DFT results

Formula, Symmetry, System, Theory, Work function [eV]
tetragonal Ir₂NiO₆, P4₂/mnm, "(001)-oriented surface, 13.9 Å film", BEEF-vdW, 6.15